{"formula": "SrCa3Cu", "sg": "Cmcm", "xc": "DFT-r2SCAN", "formation energy [eV/atom]": 0.00}
{"formula": "Ba7CaFeY", "sg": "R-3m, no. 166", "xc": "DFT-r2SCAN", "formation energy [eV/atom]": 0.03}
{"formula": "Be9BO9N", "sg": "Cm", "xc": "DFT-r2SCAN", "formation energy [eV/atom]": -2.73}
{"formula": "B2SiVW4", "sg": "I4/mcm, no. 140", "xc": "DFT-r2SCAN", "formation energy [eV/atom]": -0.46}
{"formula": "Al6Cs4O11", "sg": "R-3m, no. 166", "xc": "DFT-r2SCAN", "formation energy [eV/atom]": -2.71}
{"formula": "Y2MnMoO6", "sg": "P21/c", "xc": "r²SCAN+U", "formation energy [eV/atom]": -2.99}
{"formula": "Br6CrCs2Li", "sg": "P-3m1, no. 164", "xc": "r²SCAN+rVV10", "formation energy [eV/atom]": -1.67}
{"formula": "YbP2O4Cl", "sg": "Pmmm", "xc": "DFT-r2SCAN", "formation energy [eV/atom]": -2.22}